LAK on r2SCAN+rVV10 geometries gives 2H-WS2 (P63/mmc) with Si on 2.08% of the S sites (7.7×10²⁰ cm⁻³) (bulk layered crystal, periodic array of neutral dopants, at the undoped r2SCAN+rVV10 lattice, no spin-orbit coupling) (remark: not checked against measurements) an undoped-host energy of the conduction valley 0.25 of the way from K toward H, measured from the CBM of 0.163 eV and a change on doping of the conduction-band valley energy at 0.25 from K to H relative to E_C of 0.027 eV.